According to r2SCAN-D4//ωB97X-D3(BJ), the gas-phase dissociative electron attachment e⁻ + AlH2Ph → AlHPh + H⁻ (remark: not checked against measurements) has a thermochemical onset at 0 K of 2.78 eV.
According to PBE0-D3(BJ)//ωB97X-D3(BJ), the gas-phase EI fragmentation pathway HCNH + e⁻ → HCN + H⁺ + 2e⁻ (parent molecule: iminomethyl radical) (remark: not checked against measurements) has a thermochemical onset at 0 K of 14.61 eV.
According to PBE0-D3(BJ)//ωB97X-D3(BJ), the gas-phase dissociative electron attachment e⁻ + GaMe2(NMe2) → GaMe(NMe2)⁻ + CH3 (remark: not checked against measurements) has a thermochemical onset at 0 K of 2.00 eV.
At the r2SCAN-D4//ωB97X-D3(BJ) level, gas-phase OH⁺ formation via e⁻ + TiF(OH) → TiF + OH⁺ + 2e⁻ (remark: not checked against measurements) shows a thermochemical onset at 0 K of 18.16 eV.